Calculated properties

alpha-As / LDA (remark: doubtful: it includes the strain energy of another functional's geometry) / ΔE relative to Cmce: -53.76 meV per atom